Simulation summary

crystal & system & method & remark & result \\
\hline
AlH$_3$Br on Al-terminated gamma-TiAl(110) & - & rev-vdW-DF2 & a bond is so stretched that an adsorbate may be little more than its pieces; some starts fell apart, so it may be short-lived & Bader charge on the adsorbate (net) -1.78 e; Δφ on adsorption at 1.37 nm² per adsorbate 0.44 eV; highest harmonic vibrational frequency of the adsorbate 1330 cm⁻¹ \\
NO on the Ru(0001) surface covered by one monolayer of H occupying fcc threefold hollows & coverage 0.99 per nm², intact & r²SCAN+rVV10 & a bond of the surface opens & energy cost of deforming the surface to its adsorbed geometry 1.27 eV; energy cost of distorting the adsorbate from its free geometry to its adsorbed geometry 0.15 eV; interaction energy between the distorted adsorbate and distorted surface -2.76 eV; non-local dispersion part of the adsorption energy -0.18 eV; ΔE$_{ZPE}$ on adsorption 0.07 eV; highest harmonic wavenumber of the adsorbate 1522 cm⁻¹ \\